crystal  system  theory  remark  result
Si at the Σ7 symmetric tilt GB with (321) boundary plane and [1̄11] rotation axis in fcc Rh  1 solute atom per 0.81 nm²  r2SCAN  not checked against measurements; the host has moments that may be an artifact  free-surface segregation energy from a substitutional site in bulk Rh (negative if bound) (solute at its most stable site on either fracture surface) -1.11 eV
interfacial S in the Rh(111)/bcc-Ta(110) coincidence-lattice supercell  areal solute density 1/0.75 nm⁻², commensurate 6:5 surface cells, θ = 19.5°, ε(Ta) = -0.4%, -2.4%  r2SCAN  not checked against measurements; an idealized interface, with no sites tried inside the Ta; the host has moments that may be an artifact; the conductor would break within itself first  free-surface segregation energy from a substitutional site in bulk Rh (negative if bound) (solute on the Rh fracture surface) -3.49 eV
Mo segregant at the coincidence interface between Rh(111) and β-Si₃N₄(0001)  one solute atom per 1.56 nm², with Si₃N₄ strained 2% and 2% to fit a 25:3 surface-cell match at 30° rotation  r2SCAN  not checked against measurements; an idealized interface, with no sites tried inside the Si3N4; the host has moments that may be an artifact; includes a transfer of charge that parted faces wouldn't have  free-surface segregation energy from a substitutional site in bulk Rh (negative if bound) (solute on the Si3N4 fracture surface) 1.97 eV
F at the coincidence interface of Rh(111) with cubic (3C) SiC(111) terminated by Si  one solute atom per 0.75 nm², with SiC strained 0.7% and 0.7% to fit a 4:3 surface-cell match at 30° rotation  r2SCAN  not checked against measurements; an idealized interface, with no sites tried inside the SiC; the conductor would break within itself first; includes a transfer of charge that parted faces wouldn't have  free-surface segregation energy from a substitutional site in bulk Rh (negative if bound) (solute on the SiC fracture surface) -6.61 eV